DFT results

Calculations on Zr4CN3 in R-3m, #166 with r2SCAN yield a real permittivity ε′ at 633 nm of -8.0 and an imaginary part of the dielectric constant at a wavelength of 633 nm of 1.7.
Calculations on Pd4AgP in C2/c, #15 with r2SCAN yield a Pd 4d partial density of states at the Fermi level per eV per Pd atom of 0.24, an Ag 4d partial density of states at the Fermi level per eV per Ag atom of 0.067 and a P 3p partial density of states at the Fermi level per eV per P atom of 0.39.
With HSE06, we obtain for Na6CdO4 in P42/nmc, #137 a calculated energy band gap of 2.83 eV.
Calculations on SrY2Ag2 in P4/mbm with r2SCAN yield a 400–700 nm absorption cross section per volume of a sphere in water in the small-particle limit of 39 μm²/μm³ and a 700–1350 nm absorption cross section per volume of a sphere in water in the small-particle limit of 6.1 μm²/μm³.
With r²SCAN+rVV10, we obtain for ordered K0.625Na0.375Br in R-3m, #166 an energy above the convex hull of 18 meV/atom, an energy of cohesion of 3.14 eV/atom and a D_calc of 2.99 g/cm^3.
Calculations on BaSn2Bi3 in Pmmn with r²SCAN+rVV10 yield a mean atoms-in-molecules (AIM) charge on Ba of 1.18 e, a mean atoms-in-molecules (AIM) charge on Sn of -0.06 e and a mean atoms-in-molecules (AIM) charge on Bi of -0.35 e.
With r2SCAN, we obtain for Ca2Ir2Zn3Al in Cm a 400–700 nm absorption cross section per volume of a sphere in water in the small-particle limit of 17 μm²/μm³ and a 700–1350 nm absorption cross section per volume of a sphere in water in the small-particle limit of 5.9 μm²/μm³.
With r2SCAN, we obtain for CoSnS in Pmn21 a mean atoms-in-molecules (AIM) charge on Co of 0.19 e, a mean atoms-in-molecules (AIM) charge on Sn of 0.53 e and a mean atoms-in-molecules (AIM) charge on S of -0.72 e.
Calculations on Cs2PbI2Br2 in I4/mmm, #139 with r²SCAN+rVV10 yield an energy above the convex hull of 14 meV/atom, an energy of cohesion of 3.00 eV/atom, a D_calc of 4.52 g/cm^3 and a formation energy E_f calculated with spin–orbit coupling (SOC) of -1.458 eV/atom.
With r2SCAN, we obtain for K3BS3O12 in Ibca, #73 an electron band mass of 0.62 m_e.
With r²SCAN+rVV10, we obtain for BiSc4Te3 in Cmmm, #65 a wavelength of the reflectance dip of 570 nm and a reflectance at the dip minimum of 28 %.
Calculations on Ag(AsF6)2 in P-1, #2 with r²SCAN+rVV10 yield a bandgap pressure coefficient αP of -38.8 meV/GPa, a calculated bandgap volume deformation potential αV of 0.89 eV, a calculated rate of change of the minimum vertical gap with the natural logarithm of volume of 0.94 eV, a d ln μ/d ln V of the magnetic moment μ of 0.02 and a bulk modulus (K) of 23.0 GPa.